{"compound": "Ni-Ag-Sn compound Ni2AgSn", "system": "(100)-oriented film, film thickness ca. 9 Å, {0001} surface in the underlying hexagonal setting", "method": "DFT-HSE06", "theoretical energy band gap [eV]": 0.00}
{"compound": "In3Al2N3P2", "space_group": "Cm", "system": "Zn substituting for In (site 2 of 3), 1 in 9", "method": "WC", "remark": "doubtful: it includes the strain energy of another functional's geometry", "substitutional energy [eV]": 0.00}